Simulation summary

formula	system	functional	remark	heat of solution relative to bulk Sb [eV]	dissolution energy at the saddle point of the lowest-barrier hop, relative to bulk Sb [eV]
antimony interstitial in amorphous Pd₈₀Si₂₀	largest interstitial voids as initial sites, relaxed, arithmetic mean over sites	PBEsol on r²SCAN geometries	not checked against measurements; a learned potential made the glass	-0.41	0.64